Computed values

siloxane-bridged α-quartz SiO₂(0001), bare, C atom (bonded to 3 H and Al; one of 2 alike) of intact adsorbed AlMe2Cl, coverage 0.70 × 10¹⁴ cm⁻² by r2SCAN+rVV10 => minimum C–H bond length 1.09 Å, distance from C to its farthest bonded H neighbor 1.10 Å, d_C-Al 1.94 Å, perpendicular height above the outermost heavy atom of the adsorbate-free substrate 2.6 Å
amorphous Al₂O₃ surface at a coverage of 7.2 OH per nm², C atom (bonded to 2 H and 2 C; C-C 1.53 to 1.54 Å) of intact adsorbed BuPO3H2, coverage 0.45 × 10¹⁴ cm⁻² by r2SCAN+rVV10 (remark: one small patch, and a learned potential made the glass; the surface is metastable, as it has a lower form) => minimum C–H bond length 1.09 Å, distance from C to its farthest bonded H neighbor 1.10 Å, perpendicular height above the outermost heavy atom of the adsorbate-free substrate 1.8 Å
pristine (0001) facet of hexagonal-phase La₂O₃, C atom (bonded to 3 H and O) of intact adsorbed MeOH, coverage 0.83 × 10¹⁴ cm⁻² by r2SCAN+rVV10 (remark: at best metastable, as a reacted form is lower) => minimum C–H bond length 1.09 Å, distance from C to its farthest bonded H neighbor 1.10 Å, d_C-O 1.42 Å, perpendicular height above the outermost heavy atom of the adsorbate-free substrate 2.7 Å
adsorbate-free Mo (110) facet, C atom (bonded to 3 H and Zn, and to Mo of the surface) of intact adsorbed ZnMe2, coverage 0.89 × 10¹⁴ cm⁻² by r2SCAN+rVV10 (remark: at best metastable, as a reacted form is lower) => minimum C–H bond length 1.09 Å, distance from C to its farthest bonded H neighbor 1.10 Å, d_C-Zn 1.99 Å, bond length between adsorbate C and surface Mo 2.69 Å, perpendicular height above the outermost heavy atom of the adsorbate-free substrate 2.8 Å
Si(111) with a full monolayer of CH₃ in on-top sites, surface C atom (bonded to 3 H, and to C of the adsorbate; 0.9 Å above the adsorbate-free surface's top heavy atom) beside reacted CF2 (turned into C2H3F2 (with CH3 from the slab, on Si)), coverage 0.87 × 10¹⁴ cm⁻² by r2SCAN+rVV10 (remark: other products may be lower) => minimum C–H bond length 1.08 Å, distance from C to its farthest bonded H neighbor 1.09 Å, carbon–carbon bond length to the adsorbed species 1.49 Å
pristine AlN(101̄0), C atom (in C6H14N; bonded to 3 H and C; C-C 1.54 Å; one of 2 alike) of the adsorbed product of the step SiH3(NiPr2) → SiH3* + NiPr2*, coverage 1.08 × 10¹⁴ cm⁻² by r2SCAN+rVV10 (remark: the product may have lower forms) => minimum C–H bond length 1.08 Å, distance from C to its farthest bonded H neighbor 1.09 Å, perpendicular height above the outermost heavy atom of the adsorbate-free substrate 4.2 Å
adsorbate-free Pd (111) facet, C atom (in C6H18N3Si; bonded to 3 H and N; 4.7 Å above the adsorbate-free surface's top heavy atom; one of 5 alike) of reacted SiH(NMe2)3 (split into C6H18N3Si (on Pd) and H (on Pd)), coverage 0.95 × 10¹⁴ cm⁻² by r2SCAN+rVV10 (remark: other products may be lower) => minimum C–H bond length 1.09 Å, distance from C to its farthest bonded H neighbor 1.10 Å, d_C-N 1.45 Å